La2HfSe5 (Pnma), (011) surface, ending in La over Se, from the bulk band edges
functional: hybrid DFT (HSE06)
electron affinity (EA): 3.12 eV

chromium(III) borate (R$\bar{3}$c, rhombohedral), (01$\bar{1}$2) slab, outermost layer a half-occupied layer of BO, subsurface O, from the bulk band edges
functional: r2SCAN+U
electron affinity (EA): 5.10 eV

SrRuF6 (P-1), (10-1) surface, ending in F over F and F, from the bulk band edges
functional: DFT (r2SCAN)
electron affinity (EA): 6.21 eV

Cs3Au2Br11 (P21/c), (010) surface, ending in Br over Cs, from the bulk band edges
functional: hybrid DFT (HSE06)
electron affinity (EA): 4.57 eV

AgCuGa$_2$O$_4$ (P$\bar{6}$m2, hexagonal), (10$\bar{1}$1) slab, outermost layer a half-occupied layer of Ga, subsurface O, from the bulk band edges
functional: hybrid DFT (HSE06)
electron affinity (EA): 3.21 eV

Ba3Mn2IrO9 (R-3m), (10-14) surface, ending in Mn2O2 over 2 O, from the bulk band edges
functional: hybrid DFT (HSE06)
electron affinity (EA): 4.13 eV

MgCoP$_4$O$_{12}$ (C2/c, monoclinic), (001) slab, outermost layer O, subsurface O and O, from the bulk band edges
functional: r2SCAN+U
electron affinity (EA): 4.85 eV

Tl$_4$S$_3$ (P2$_1$/c, monoclinic), (110) slab, outermost layer 3 Tl, subsurface TlS$_2$, from the bulk band edges
functional: hybrid DFT (HSE06)
electron affinity (EA): 3.40 eV